| Crystal | Symmetry | System | Functional | Remark | Result |
|---|---|---|---|---|---|
| Fe2NiAl3 | P4/mmm, #123 | - | DFT (PBEsol) | - | formation enthalpy -0.49 eV per atom |
| CFN | P4/nmm, #129 | - | r²SCAN+D3(BJ) | - | volume 17.0 Å³/atom |
| TiMnO3-II | - | (0001) plane strained biaxially by -2.4% | MACE-MPA-0 (machine-learned potential) | - | strain energy 13.69 meV atom⁻¹; average in-plane stress (tensile positive) -8.004 GPa |
| Cd4SeTeS2 | Amm2, #38 | (100) plane strained biaxially by +0.8% | HSE06@PBE | - | calculated minimum direct band gap 0.972 eV |
| Pb4MnSe2Te3 | I4mm, #107 | under biaxial strain of +2.4% in the (001) plane, other dimensions fixed | WC | not the ground state | largest on-site spin moment 4.625 μB |
| Ba2Cu2AsSbF2 | P4mm, #99 | (001) plane strained biaxially by -2.4% | DFT (r2SCAN) | - | lattice parameter along the a axis 4.222 Å; c 9.578 Å; ρ 6.189 g/cm³; mean nearest-neighbor separation 2.545 Å; distance from fluorine to the closest atom in its first coordination shell 2.608 Å; d_max from F to its first coordination shell 2.654 Å |
| Pb3SnS2Se2 | Pmm2, #25 | [100] axis strained uniaxially by +0.5% | hybrid DFT (HSE06) | - | calculated minimum direct band gap 0.386 eV |
| MgLi4P2 | Cmmm, #65 | - | r²SCAN+D3(BJ) | - | formation enthalpy -0.42 eV per atom |
| HfAlGe | Cmcm, #63 | (001) plane strained biaxially by -1.5% | DFT (r2SCAN) | - | volume 17.4 Å³/atom |
| TaIrCoZn | F-43m | - | PBEsol+SOC | - | net spin moment 0.24 μ_B/atom |
| Co5Fe2 | C2/m | - | DFT (r2SCAN) | - | DOS within ~0.2 eV of EF 0.683 states/eV per atom; electron spin polarization in an energy window around EF -60.85 %; largest on-site spin moment 2.755 μB |
| LaAlPAs | Cm, #8 | - | SCAN+rVV10 | - | calculated energy band gap 0.34 eV |